{"compound": "CrRh3", "space_group": "Pm-3m", "system": "-2% (001) biaxial strain", "method": "PBEsol", "magnetic moment [μ_B/atom]": 0.28}
{"compound": "TaPt4Se10", "space_group": "C2/m", "method": "LDA", "remark": "doubtful: it includes the strain energy of another functional's geometry", "E_f [eV/atom]": -0.36}
{"compound": "Au3Mn2", "space_group": "I4/mmm", "method": "BEEF-vdW", "remark": "doubtful: it includes the strain energy of another functional's geometry", "E_f [eV/atom]": -0.07}
{"compound": "Cd4MnSe4Te", "space_group": "I-4", "method": "r²SCANh", "computed E_gap [eV]": 1.49}
{"compound": "LiMg2Sc2", "space_group": "I4/mmm", "system": "+1% (100) biaxial strain", "method": "r2SCAN", "remark": "doubtful: the average over energy may be far from the value at the Fermi level itself, and can even change the other way", "DOS near EF (about ±0.2 eV) [states/eV per atom]": 0.894}
{"compound": "CeInNi2", "space_group": "Fm-3m", "system": "with the lattice vectors of CeAu2In", "method": "LDA", "magnetic moment [μ_B/atom]": 0.00}
{"compound": "Co14FePt", "space_group": "Amm2", "method": "HISS", "DOS near EF (about ±0.4 eV) [states/eV per atom]": 0.180, "spin polarization near EF [%]": 29.13, "largest local magnetic moment (spin contribution) [μ_B]": 3.461}
{"compound": "scandium thiophosphate", "space_group": "P-1", "system": "-1.5% (001) biaxial strain", "method": "MN15", "computed E_gap [eV]": 4.50}
{"compound": "InMn2Ta", "space_group": "P4/mmm", "system": "FM ordering", "method": "LDA", "remark": "doubtful: it includes the strain energy of another functional's geometry", "E_f [eV/atom]": 0.06}
{"compound": "BaSe2Te", "space_group": "P-421m", "method": "r²SCAN+D4", "computed direct band gap [eV]": 1.330}
{"compound": "Tl3GaAlSb5", "space_group": "Imm2", "system": "+1.6% biaxial strain in the (010) plane", "method": "PET-OMat-S (machine-learned potential)", "volume per atom [Å³/atom]": 36.0}
{"compound": "Mn3Al2Sn", "space_group": "Cmmm", "method": "HSEsol", "DOS near EF (about ±0.2 eV) [states/eV per atom]": 0.414, "spin polarization near EF [%]": -57.06, "largest local magnetic moment (spin contribution) [μ_B]": 3.540}
{"compound": "Cd2O5U", "space_group": "C2/c", "system": "+3% (001) biaxial strain", "method": "PBEsol", "remark": "doubtful: two programs disagree under PBEsol", "directionally averaged hole effective mass (harmonic mean) [m_e]": 2.037}
{"compound": "Cl6MgNaSb", "space_group": "P312", "method": "MACE-MPA-0+D3(BJ) (machine-learned potential)", "E_f [eV/atom]": -1.62}
{"compound": "KAlSe2", "space_group": "I4/mcm", "system": "+2.4% biaxial strain in the (001) plane, other dimensions held", "method": "r2SCAN", "remark": "doubtful", "directionally averaged hole effective mass (harmonic mean) [m_e]": 1.304}
{"compound": "AuO2Sc", "space_group": "R-3m", "method": "RPA@r²SCAN", "E_f [eV/atom]": -2.41}